According to PBEsol, the Mg₃Sn(0001) surface (space group P6₃/mmc) (film 10.3 angstroms in thickness) has a surface energy of 0.5 J/m2.
At the PBE level, the (11-20) surface of CaZrSb2 (space group R-3m) (4.2 Å film) shows a surface energy of 0.6 J/m2.
According to PBEsol, the CdZn₂S₂Se(100) surface (space group Imm2) (film 7.9 angstroms in thickness) has a surface energy of 0.4 J/m2.
At the optB86b-vdW level, the LiBi(110) surface (space group P4/mmm) (film 11.8 angstroms in thickness) (remark: doubtful: it includes the strain energy of another functional's geometry) shows a surface energy of 0.5 J/m2.
At the PBEsol level, the (311) surface of Sr (space group Im-3m) (6.5 Å film) shows a surface energy of 0.4 J/m2.
At the CHGNet 0.3.0+D3(BJ) (machine-learned potential) level, the (110) surface of Cs2HgO2 (space group I4/mmm) (9.6 Å film) shows a surface energy of 0.2 J/m2.
According to PBEsol, the RuNiGe₂(010) surface (space group Pmn2₁) (film 5.6 angstroms in thickness) has a surface energy of 2.5 J/m2.
According to PET-OMAD-S (machine-learned potential), the Ge₅Si₂C(11-20) surface (space group P3m1) (film 5.6 angstroms in thickness) has a surface energy of 0.8 J/m2.